Calculated properties

Compound	Symmetry	Case	Method	Remark	Result	experiment
Na₂YBiTe₃Se	Pm, #6	(010) plane strained biaxially by -1%	r²SCAN	-	cell volume per atom 30.5 Å³ per atom	-
ScZn3InO6	R3m	at 2 GPa	GGA-PBEsol	-	cell volume per atom 12.2 Å³ per atom	-
TiNb₂B₄	Immm, #71	-	rMS-RPBEl	-	cell volume per atom 10.2 Å³ per atom	-
CuHg₂GaS₄	I-4, #82	-	GGA-PBEsol	-	bulk modulus 72 GPa	-
ZrCo3B	Pm-3m	-	GAM	-	bulk modulus 216 GPa	-
CaPdAl6	P4/mmm	-2.4% biaxial strain in the (001) plane	GGA-PBEsol	-	cell volume per atom 18.7 Å³ per atom	-
BaSrCa₂O₈	C2/m, #12	-	GGA-PBEsol	-	E_f -1.96 eV per atom	-
Mg6SeS5	P-62m	-	DFT-LDA	-	harmonic average of the effective mass of holes over crystal directions 0.532 m0	-
MoNb2Si2	P4/mbm	-	PET-MAD-S 1.6 (machine-learned potential)	-	bulk modulus 184 GPa	-
BiIn₂SbTe₆	Cm, #8	shear strain of +2.25% between the [100] and [010] directions	DFT-LDA	doubtful: the k-mesh, or the interpolation on it, may be too coarse	DOS near EF (about ±0.2 eV) 0.128 states/eV per atom	-
Nb2N	P63/mmc	-	HSE	-	DOS near EF (about ±0.2 eV) 0.448 states/eV per atom	-
MoWOF₈	Cm, #8	-	TM	-	total magnetic moment per atom 0.18 μB/atom	-
SrMg2P2O8	P-3	-	PET-MAD-S 1.6 (machine-learned potential)	-	bulk modulus 81 GPa	-
B3 BeSe	-	+1% biaxial strain parallel to (001), zero out-of-plane strain	r²SCAN+rVV10	-	ΔE vs. the undeformed cell 1.899 meV atom⁻¹; mean in-plane normal stress in the tension-positive convention 1.832 GPa	-
spinel Mg₂GeO₄	-	-	SCAN	doubtful: the pseudopotential, basis or grid may have caused an error	calculated band gap 3.93 eV	Mg2GeO4 (spinel, Fd-3m): optical gap = 5.1 eV (film, spectroscopic ellipsometry)
Sn2Pb2CGe3	Pmm2	-	r²SCAN	-	bulk modulus 56 GPa	-
La₃AuGa₂	P4/mmm, #123	(001) plane strained biaxially by -0.75%	PET-OMat-S (machine-learned potential)	-	cell volume per atom 26.8 Å³ per atom	-
Te₂Se	P6₃mc, #186	-	DFT-LDA	without LO-TO splitting	highest-frequency Γ mode without LO–TO splitting 197 cm^-1	-
Sc₃S₄	I4/mmm, #139	+1.6% biaxial strain parallel to (100), zero out-of-plane strain	GGA-PBEsol	-	electron-phonon interaction constant lambda 0.268; electronic MFP λe (T = 300 K) 8.902 nm	-
Ti3Fe2Ga3	P-62m	-	r²SCAN	-	volumetric mass density 6.786 g/cc; mean nearest-neighbor separation 2.528 Å; lattice constant a 6.638 Å; unit-cell parameter c 2.979 Å; average bond length from Fe to its 11 closest atoms 2.605 Å	-
Hf2Mo2C3N	Pmmm	-	PET-OMat-S (machine-learned potential)	without LO-TO splitting	highest-frequency Γ mode without LO–TO splitting 707 cm^-1	-
PbSnSSe	R3m, #160	-	CAM-B3LYP	doubtful: it relaxed to a cell whose proportions differ from the given one's by over 8%	calculated Eg (direct) 3.368 eV	-
LuH₂O₂Cl	P2₁/m, #11	-	HSE	-	calculated band gap 6.41 eV	-
MgSiAs₂	Pna2₁, #33	-	r²SCAN+D3(BJ)	-	E_f -0.41 eV per atom	-